Simulation summary

- K2TiTe3 (space group Cmc21): PBE density 3.64 g/cm³, cohesive energy 3.28 eV/atom
- Li3TlF6 (space group R3): r2SCAN net moment 0.00 μB per atom
- Sr4Ti2Ge3O10 (space group C2/m): r2SCAN density 5.44 g/cm³, energy above competing phases 170 meV/atom, cohesive energy 5.64 eV/atom, states at Fermi level 0.08 per eV per atom
- Lu4In2O (space group I4/mmm): r2SCAN bulk modulus 78 GPa
- Cu2Cl3 (space group Imm2): r2SCAN net moment 0.20 μB per atom
- rhombohedral CsPbF3: HSE06+D3 calculated band gap 4.76 eV
- Li2BaCdAs2 (space group P3m1): r2SCAN energy of formation -0.93 eV per atom
- La2LuAlO6 (space group P21/c), spin-restricted: r2SCAN calculated least direct gap 4.77 eV
- La2ZnSb4 (space group P-4m2): r2SCAN+rVV10 volume 28.4 Å³ per atom
- NaCa2Fe2O5 (space group C2): PBE+U energy of formation -2.25 eV per atom
- KMgMoF6 (space group Pmma): r2SCAN largest atomic moment 1.66 μB, magnetisation 0.00 T, lead of parallel spins over the best other order -113 meV per magnetic atom
- WSbO5F (space group Ima2): r2SCAN energy of formation -1.96 eV per atom
- W6Co6Be (space group R-3m): r2SCAN mismatch between the filled Co d states and palladium's 0.32 eV
- Gd5Au10Cd3In2 (space group I4/mmm): r2SCAN energy of formation -0.71 eV per atom
- YPtGa2 (space group Cmcm): r2SCAN energy of formation -1.02 eV per atom
- KSb (space group P21/c): r2SCAN+D3 net moment 0.00 μB per atom